Calculated properties

Crystal	Symmetry	Case	Theory	Remark	Result
Al₄InSb₅	No. 44	-	r2SCAN+rVV10	-	calculated lowest direct bandgap 1.35 eV
Mo₂O₆Ta	No. 102	-	r2SCAN+U+rVV10	-	maximum on-site magnetic moment 1.68 μB; magnetization 0.00 T
chalcopyrite MgSiAs2	I-42d	gap: HSE06, wavelength: 589, thickness: 500	r2SCAN with independent particles and HSE06's gap, where absorption reaches 1 per μm	0.77 eV above the gap	absorption onset (α = 1 μm⁻¹) 2.58 eV
As₃Ge₂Mg₂P	No. 5	gallium in an interstitial position	r2SCAN, against HSE06's band edges	-	donor level below the CBM 0.60 eV; acceptor ionization energy 1.18 eV; depth ΔE of the deepest defect level from the closer of Ec and Ev 0.60 eV
AuRb₃Sn₄	No. 59	-	DFT-r2SCAN	-	modulus of rigidity (G) 8 GPa; Young modulus 21 GPa
HfP	Fm-3m	-	DFT-r2SCAN	-	average volume per atom 17.8 Å^3/atom
Bi₁₆Mg₇O₄₈Tl	No. 69	-	r2SCANh	-	net magnetic moment μ 0.00 μB/atom
B₄LaRu₄	No. 86	-	DFT-r2SCAN	-	ρ 8.54 g/cm³; ΔE vs. competing phases 10 meV atom⁻¹; cohesive energy (E_coh) 6.51 eV per atom; total density of states (TDOS) at EF 0.72 per eV per atom
GeO₅SnSr	No. 15	-	DFT-HSE06	-	calculated lowest direct bandgap 4.42 eV
Gd₃MgRu₂	No. 123	-	r2SCAN, with faces that a learned potential relaxed and DFT didn't	-	E_f (5 nm NP, from slabs relaxed by MLIP, not DFT) -0.006 eV per atom
BiCdO₃	No. 146	wavelength: 450	HSE06 with independent particles, at long wavelengths	-	long-wavelength refractive index (HSE06-IPA) 2.28; HSE06 independent-particle birefringence in the long-wavelength limit 0.139
GeSi₃Ti₂	No. 20	(130) face	DFT-r2SCAN	-	surface energy 1.70 J/m2
Ca₆O₈Sn	No. 225	-	DFT-r2SCAN	-	net magnetic moment μ 0.00 μB/atom
LiMoN2	R3m	-	DFT-r2SCAN	-	modulus of rigidity (G) 81 GPa; Young modulus 209 GPa
perovskite SrTaO2N	I4/mcm	-	DFT-r2SCAN	-	K0 196 GPa
Ba₂Se₃Zn	No. 62	-	DFT-r2SCAN	-	ε∞ (r2SCAN) 5.56